Simulation summary

| compound | space group | functional | result |
|---|---|---|---|
| Tl2GeF6 | Fm-3m | r2SCAN meta-GGA | net magnetic moment 0.00 μB/atom |
| orthorhombic InPd2Y2 | Cmmm, no. 65 | r2SCAN meta-GGA | volume 22.5 Å³/atom |
| cubic SnFePd2 | Fm-3m, no. 225 | r2SCAN meta-GGA | formation energy -0.27 eV/atom |
| orthorhombic InCsSiS4 | I222, no. 23 | r²SCAN+rVV10 | formation energy -1.03 eV/atom |
| tetragonal BiHgCs | P4/nmm, no. 129 | r²SCAN+rVV10 | volume 38.9 Å³/atom |
| tetragonal W2ThO8 | I-4, no. 82 | r2SCAN meta-GGA | highest vibration at Γ, without the longitudinal shift 937 cm⁻¹; strongest Raman line between 700 and 1400 cm⁻¹ 937 cm⁻¹; scattering efficiency of the strongest Raman line between 700 and 1400 cm⁻¹ 313.4 10⁻⁹ per cm and steradian; scattering efficiency of all the Raman lines between 700 and 1400 cm⁻¹, longitudinal ones aside 557.1 10⁻⁹ per cm and steradian; share of the strongest Raman line between 700 and 1400 cm⁻¹ in the spectrum's area 26 % |
| tetragonal CdNa2SiSe4 | I-42m, no. 121 | r²SCAN+rVV10 | formation energy -0.92 eV/atom |
| HgTaS2 | Pmc21 | r²SCAN+rVV10, from the optical spectrum | plasma energy of the free electrons 3.35 eV |